First-principles data

- MnSb4S7 (space group C2/m, no. 12): r2SCAN+rVV10 elastic constant (C44) 9.7 GPa, elastic constant (C55) 15.0 GPa, elastic constant (C66) 43.4 GPa, elastic constant (C15) -2.1 GPa, elastic constant (C25) 0.5 GPa, elastic constant (C35) -0.9 GPa
- MnRh6Zn5 (space group Cmmm, no. 65): r²SCAN elastic constant (C11) 327 GPa, elastic constant (C12) 92.8 GPa, elastic constant (C13) 156 GPa, elastic constant (C22) 323 GPa, elastic constant (C23) 158 GPa, elastic constant (C33) 262 GPa
- Co3Fe4(PO4)6 (space group P-1, no. 2): r2SCAN+U elastic constant (C24) 1.0 GPa, elastic constant (C25) -9.5 GPa, elastic constant (C26) -0.8 GPa, elastic constant (C34) -10.3 GPa, elastic constant (C35) -8.5 GPa, elastic constant (C36) -1.7 GPa
- Sr4PdAu3 (space group Pmm2, no. 25): r²SCAN elastic constant (C11) 60.9 GPa, elastic constant (C12) 33.7 GPa, elastic constant (C13) 27.2 GPa, elastic constant (C22) 66.1 GPa, elastic constant (C23) 34.4 GPa, elastic constant (C33) 70.0 GPa
- rosenhahnite (Ca3Si3O8(OH)2): r²SCAN elastic constant (C44) 38.3 GPa, elastic constant (C55) 53.7 GPa, elastic constant (C66) 29.2 GPa, elastic constant (C14) 1.2 GPa, elastic constant (C15) -4.5 GPa, elastic constant (C16) 14.6 GPa
- C14H10N2O (space group P-1, no. 2): r2SCAN+rVV10 elastic constant (C11) 27.4 GPa, elastic constant (C12) 10.8 GPa, elastic constant (C13) 14.2 GPa, elastic constant (C22) 27.4 GPa, elastic constant (C23) 8.6 GPa, elastic constant (C33) 14.6 GPa
- Yb(H2SO4)2(HSO4)2 (space group P-1, no. 2): r2SCAN+rVV10 elastic constant (C24) 6.7 GPa, elastic constant (C25) 7.0 GPa, elastic constant (C26) 1.9 GPa, elastic constant (C34) 2.5 GPa, elastic constant (C35) -3.2 GPa, elastic constant (C36) 4.8 GPa
- MgZr4InC2 (space group P-6m2, no. 187): r²SCAN elastic constant (C11) 241 GPa, elastic constant (C12) 63.0 GPa, elastic constant (C13) 43.7 GPa, elastic constant (C33) 190 GPa, elastic constant (C44) -0.6 GPa